Calculated properties

Calculations on gaseous Ga(CH2Ph)Cl2 (name: (benzyl)dichlorogallium) with binary-encounter-Bethe (BEB) theory on Hartree-Fock orbitals with an ωB97M-V threshold (remark: not checked against measurements) yield an electron-impact ionisation rate coefficient for Maxwellian electrons at kT = 2 eV of 6.2e-16 m³/s, an electron-impact ionisation rate coefficient for Maxwellian electrons at kT = 3 eV of 4.7e-15 m³/s, an electron-impact ionisation rate coefficient for Maxwellian electrons at kT = 5 eV of 3e-14 m³/s and an electron-impact ionisation rate coefficient for Maxwellian electrons at kT = 10 eV of 1.6e-13 m³/s.